Computed values

PBEsol run on Cu2B2STe2Se (space group C2, #5) finished: CBM effective mass = 0.34 m_0
PBEsol run on Sc2BaSnO6 (space group R3) finished: CBM effective mass = 0.52 m_0
r2SCAN+D4+SOC run on Cs3RbAg2P2 (space group Pm, #6) (remark: doubtful) finished: CBM effective mass = 0.38 m_0
AK13 run on NaBeP (space group P4/nmm, #129) finished: CBM effective mass = 0.48 m_0
r2SCAN run on MgCdHgZnSe4 (space group Pm) finished: CBM effective mass = 0.11 m_0
LDA run on Li2BrClF8 (space group P-4, #81) finished: CBM effective mass = 3.26 m_0
PBEsol run on CaMg2Al2Se6 (space group P1, #1) finished: CBM effective mass = 0.28 m_0
LDA run on CaZnP (space group C2/m, #12) (remark: doubtful) finished: CBM effective mass = 1.41 m_0
PBEsol run on Li2LaYSe4 (space group P2/m, #10) (remark: doubtful) finished: CBM effective mass = 0.44 m_0
PBEsol run on Fr2GeCl4 (space group I4/mmm, #139) finished: CBM effective mass = 0.25 m_0
HSE06 run on Al2CS (space group I-42d, #122) finished: CBM effective mass = 0.31 m_0
PBEsol run on Pb4SnSe2Te3 (space group R3m, #160) (remark: doubtful: the gap is so narrow that the bands may be inverted) finished: CBM effective mass = 0.11 m_0
mBEEF run on AuInTe2 (space group I-42m, #121) finished: CBM effective mass = 0.28 m_0
PBEsol run on MgCdZn2S4 (space group Cm, #8) finished: CBM effective mass = 0.17 m_0
PBEsol run on Sr2ZnPAs (space group P21/m) (remark: doubtful) finished: CBM effective mass = 0.55 m_0
r2SCAN run on Cs3KH3Br (space group Pmmm, #47) finished: CBM effective mass = 0.66 m_0
TASK run on SrCaAuSb (space group F-43m, #216) (remark: doubtful) finished: CBM effective mass = 0.20 m_0
PBEsol run on Ca2HgO3 (space group R-3m, #166) finished: CBM effective mass = 0.80 m_0
r2SCAN run on NaCuAl2O4 (space group R-3m), 1 + 1 superlattice finished: CBM effective mass = 0.61 m_0
LDA run on CsRbPtH2 (space group R3m) finished: CBM effective mass = 0.66 m_0
rVV10 run on ordered BeTe0.75S0.25 (space group Pm, #6) finished: CBM effective mass = 0.46 m_0
r2SCAN run on Cu2In2STeSe2 (space group C2) (remark: doubtful: the gap is so narrow that the bands may be inverted) finished: CBM effective mass = 0.05 m_0
PBEsol run on RbGaTe2 (space group I4/mcm) finished: CBM effective mass = 0.28 m_0
r2SCAN run on CaBO3 (space group P1, #1) (remark: doubtful) finished: CBM effective mass = 3.45 m_0
r2SCAN-L run on KNa2VSe4 (space group I-42m, #121) finished: CBM effective mass = 1.15 m_0
mTASK run on Sc3GaAlN5 (space group I4mm, #107) finished: CBM effective mass = 0.30 m_0
mTASK run on Sr3Bi2Se4Te2 (space group R-3m, #166) finished: CBM effective mass = 0.29 m_0
LDA run on Ga7N3As4 (space group R3, #146) finished: CBM effective mass = 0.04 m_0
AM05 run on LuAlWO6 (space group P312, #149) finished: CBM effective mass = 1.09 m_0
r2SCAN+rVV10 run on AgCuCdGeSeS3 (space group P1, #1) finished: CBM effective mass = 0.11 m_0
MS-PBEl run on Cu2CdTiS2Se2 (space group C2, #5) finished: CBM effective mass = 0.85 m_0
r2SCAN run on SrZrF6 (strontium hexafluorozirconate) (space group Fm-3m, #225) (remark: doubtful) finished: CBM effective mass = 3.52 m_0